OH-terminated α-cristobalite SiO2(101) with 4.9 single Si-OH groups per nm², band of the bend of OH bonded to Si (mixed with the motion of the slab's own bonds; Si-O stretch of OH bonded to Si; the higher in wavenumber of 2 such; 3 modes per cell) at the reacting site before the step O-H* + Mo(NtBu)2(NMe2)2 → O-Mo(NtBu)2(NMe2)* + HNMe2, cell area 1.6 nm²; r2SCAN+rVV10 (remark: not checked against measurements); infrared intensity (per cell, field normal to the surface): 8.0 km/mol
otherwise H-passivated Si(001)-(2×1) surface, band of the rock of GeH3 bonded to Ge (4 modes per cell) at the reacting site after the step Ge2H6(g) → GeH3* + GeH3* (at the two atoms of one dimer (bare Ge and bare Ge)), cell area 2.4 nm²; DFT (PBEsol) (remark: not checked against measurements; the product may have lower forms); infrared intensity (per cell, field normal to the surface): 0.9 km/mol
(0001)-oriented β-Si3N4 with 6.0 NH2 and 6.0 NH surface species per nm², band of the rock of CH3 bonded to Si (mixed with the antisymmetric Si-C stretch of CH3 bonded to Si; skeletal bend at Si bonded to two C and two N; the 2nd highest in wavenumber of 4 such; one mode per cell) at the reacting site after the step N-H* + SiMe3(NMe2) → N-SiMe2(NMe2)* + CH4, cell area 1.5 nm²; r2SCAN+rVV10 (remark: not checked against measurements; the product may have lower forms); infrared intensity (per cell, field normal to the surface): 8.2 km/mol
Ge(100)-(2×1) with the dangling bond of each dimer atom saturated by H, band of the rock of CH2 bonded to C and N (mixed with the rock of CH3 bonded to C; the lower in wavenumber of 2 such; 2 modes per cell) at the reacting site after the step Ge-H* + Hf(NEtMe)4 → Ge-Hf(NEtMe)3* + HNEtMe, cell area 1.3 nm²; rev-vdW-DF2 (remark: not checked against measurements; the product may have lower forms); infrared intensity (per cell, field normal to the surface): 0.3 km/mol
hydroxylated monoclinic HfO2(-111), with 2.3 terminal OH and 2.3 bridging OH per nm², band of the C-C stretch of CH bonded to two C (mixed with the bend of CH bonded to two C; skeletal bend at CH bonded to two C; the 3rd highest in wavenumber of 3 such; one mode per cell) at the reacting site after the step OH* + aniline → NHPh* + H2O, 1.3 nm² cell; DFT (PBEsol) (remark: not checked against measurements; the product may have lower forms); infrared intensity (per cell, field normal to the surface): 0.9 km/mol
chlorinated α-Al2O3(0001), with 5.1 terminal Cl and 5.1 bridging OH per nm², band of the bend of OH bonded to three Al (the higher in wavenumber of 2 such; 7 modes per cell), cell area 1.4 nm²; DFT (PBEsol) (remark: not checked against measurements; rough, from few k-points); infrared intensity (per cell, summed over both in-plane directions): 2200 km/mol